Simulation summary

r2SCAN + SOC predicts that C₆H₄Cu₂N₄S₂ in P2₁/c (remark: The undoped crystal's own electrons and holes change the coefficient by 10 μV/K or more up to 10¹⁹ per cm³ at 900 K, and the second set's often at heavier doping and lower temperature too. Those values hang on the gap, and on giving electrons and holes the same relaxation time. r2SCAN usually makes a gap too narrow. HSE06 gives these bands a gap of 2.05 eV) has an undoped electrical conductivity over relaxation time at 600 K of 0.00056 ×10¹⁸ per Ω m s and an undoped electrical conductivity over relaxation time at 900 K of 0.024 ×10¹⁸ per Ω m s. HSE06 + SOC gives SrPt₄As₆ in C2/c an undoped electrical conductivity over relaxation time along the best-conducting direction at 300 K of 0.00020 ×10¹⁸ per Ω m s, an undoped electrical conductivity over relaxation time along the best-conducting direction at 600 K of 0.069 ×10¹⁸ per Ω m s, an undoped electrical conductivity over relaxation time along the best-conducting direction at 900 K of 0.64 ×10¹⁸ per Ω m s, an undoped σ/τ along the second-best conducting axis at 300 K of 0.00016 ×10¹⁸ per Ω m s, an undoped σ/τ along the second-best conducting axis at 600 K of 0.057 ×10¹⁸ per Ω m s and an undoped σ/τ along the second-best conducting axis at 900 K of 0.52 ×10¹⁸ per Ω m s. HSE06 + SOC predicts that IrS₂ in Pnma has an undoped electrical conductivity over relaxation time along the b axis at 600 K of 0.00025 ×10¹⁸ per Ω m s and an undoped electrical conductivity over relaxation time along the b axis at 900 K of 0.016 ×10¹⁸ per Ω m s. r2SCAN + SOC predicts that AlPSe4 in P-42c has an intrinsic a-axis conductivity normalised by the relaxation time τ at 900 K of 4.3e-05 ×10¹⁸ per Ω m s and a ratio of c-axis electrical conductivity to relaxation time at 900 K without doping of 7.4e-05 ×10¹⁸ per Ω m s.